Calculated properties

formula & case & theory & remark & (+3/+2) charge transition level above the VBM of amorphous InGaZnO$_4$ [eV] \\
\hline
an O vacancy with added H near the interface of amorphous SiO2 on amorphous InGaZnO4 & 3.1 Å into the amorphous InGaZnO4 from interface 2 & HISS & one site in one model; a metastable level in HSE06; the glass itself may hold the carrier; the passivant doesn't stay bonded at the defect; an unsure charge correction; its depth differs with its charge; the same calculation in HSE06 missed its lab check & 3.06 \\